DFT results

1. La1 O9 V3 [P21/m], Cl_{O} center, 2e site (0.07, 0.25, 0.35): r2SCAN with HSE06 band edges (remark: further charges may be stable) emission linewidth at room temperature for hole capture by the 0 charge state 0.64 eV
2. Ga1 La1 O5 Sr2 [Fmmm], Li_{Sr} center, 8g site at (0.17, 0, 0): r2SCAN with HSE06 band edges full width at half maximum of the emission band at room temperature for electron capture at charge 0 0.63 eV
3. 6H-carborundum, C_{i} center: HSE full width at half maximum of the emission band at room temperature for electron capture at charge +2 0.57 eV
4. tungstenite (tungsten(IV) sulfide) [P63/mmc], Ru_{W} center: r2SCAN+rVV10 with HSE06 band edges full width at half maximum of the emission band at room temperature for electron capture at charge +1 0.22 eV